Within WC, Na3Mn2BiO6 [C2, monoclinic] (ε_biax = +2.25% in the (001) plane) is found to have a largest spin moment on one atom of 3.495 μB.
Within DFT (PBEsol), MnPdPtNi [Pmmm] (on the lattice of MnCoPtNi) is found to have a largest spin moment on one atom of 3.195 μB.
Experimentally, unstrained Cr3Se4 (C2/m) has an ordered moment of 3 μB (for Cr, 4.2 K, Cr II site). Cr3Se4 [P-1] (-1.5% biaxial strain in the (001) plane) was studied in HISS, where its largest spin moment on one atom equals 3.348 μB.
Within DFT-LDA, Rb2ReCl6 [Fm-3m, cubic] is found to have a largest spin moment on one atom of 1.673 μB.
RbLi2CrO4 [I-42m] (spins alternating (110) planes) was studied in LDA+U, where its largest spin moment on one atom equals 1.015 μB.
CaNiPt3S5O3 [Cm] was studied in HISS (remark: not the ground state), where its largest spin moment on one atom equals 1.615 μB.
Within hybrid DFT (HSE06), Mg2MnAs2O8 [P-1, triclinic] is found to have a largest spin moment on one atom of 4.581 μB.
Within HSEsol, KMoBr6 [R-3m] is found to have a largest spin moment on one atom of 0.925 μB.